First-principles data

| Formula | Symmetry | Case | experimental value | Method | Least direct gap by G0W0 from HSE06 [eV] | Excess of the least direct gap over the band gap by G0W0 from HSE06 [eV] |
|---|---|---|---|---|---|---|
| Ag1 O13 P4 Ta1 | P2₁2₁2₁, no. 19 | start: HSE06 | - | G0W0 from HSE06 | 5.41 | 0.00 |
| Ba2Cu2ZrS5 | C2/m | start: HSE06 | - | G0W0 from HSE06 | 1.15 | 0.23 |
| Ag2 Se3 Sn1 Te1 Zn1 | Cm, no. 8 | start: HSE06 | - | G0W0 from HSE06 | 0.76 | 0.00 |
| As4Se3 | Pnma | start: HSE06 | - | G0W0 from HSE06 | 2.62 | 0.00 |
| As4 Hg1 In4 Se1 | R3m, no. 160 | start: HSE06 | - | G0W0 from HSE06 | 0.49 | 0.00 |
| Ag4 O4 Si1 | P4₂/n, no. 86 | start: HSE06 | - | G0W0 from HSE06 | 3.08 | 0.35 |
| Al1 Cu1 Te2 | I4̄2d, no. 122 | start: HSE06 | band gap = 2.06 eV (approximate) | G0W0 from HSE06 | 2.44 | 0.00 |
| B1 Cu1 Hg2 Se4 | I4̄, no. 82 | start: HSE06 | - | G0W0 from HSE06 | 0.66 | 0.00 |